{"formula": "dried amorphous SiO2, with strained, exposed Si and 1.4 free OH per nm²", "case": "O atom (in C4H10O3P; bonded to H and P) of reacted BuPO3H2 (split into C4H10O3P (on Si) and H (on O)), coverage 0.69 per nm²", "xc": "HSE06 ΔSCF on r2SCAN+rVV10 geometries", "remark": "not checked against measurements; one small patch, and a learned potential made the glass; the surface is metastable, as it has a lower form; other products may be lower", "core-level O 1s binding-energy shift (relative to O bonded to H and P in gaseous BuPO3H2) [eV]": 0.33}
{"formula": "reduced-density amorphous InGaZnO₄ (ρ = 5.24 g cm⁻³)", "case": "O atom (neighbours Zn at 2.01 Å (which has 4 O), Zn at 2.01 Å (4 O), In at 2.15 Å (6 O), In at 2.24 Å (6 O); 2.38 Å from the defect) at an O vacancy (charge +2; the missing O was bonded to 2 In and 1 Zn; nearest metals In at 2.0 Å, In at 2.1 Å, Zn at 2.3 Å, Ga at 3.1 Å and Zn at 3.2 Å)", "xc": "r2SCAN ΔSCF", "remark": "not checked against measurements; a learned potential made the glass; includes a lasting rearrangement of the glass; without the cell's charged background, about 0.2 eV higher per unit of positive charge", "O 1s core-level binding energy shift relative to the O average in the defect-free film [eV]": 0.34}